rock-salt lanthanum arsenide (Fm-3m) by LDA (remark: doubtful) -> density of states within about 0.2 eV of the Fermi energy 0.123 states/eV per atom